Computed values

cubic TiNiZn2 (space group Fm-3m, no. 225) / MACE-MPA-0 (machine-learned potential) / volume per atom: 13.5 A^3/atom